gas-phase dissociative electron attachment e⁻ + AsH2(NMe2) → AsH(NMe2)⁻ + H by ωB97M-V//ωB97X-D3(BJ) (remark: not checked against measurements) => E<sub>th</sub> (thermochemical, 0 K) 1.91 eV